Simulation summary

Within r²SCAN+rVV10, a short-circuited Ta(110)/wurtzite Zn0.67Mg0.33O(0001)/Ta(110) capacitor (8 cation planes thick, ordered alloy with zigzag chains of the rarer cation, bcc Ta strained to fit the film, single domain, at the interface that the polarization points toward) (remark: not checked against measurements; an interface reacted; the film reconstructed here) is found to have a Mg(film)–Ta(electrode) contacts per unit interface area of 8.6 per nm², a length of the shortest contact between magnesium in the film and tantalum in the electrode of 3.12 Å and a ⟨d⟩ of Mg(film)–Ta(electrode) contacts of 3.49 Å.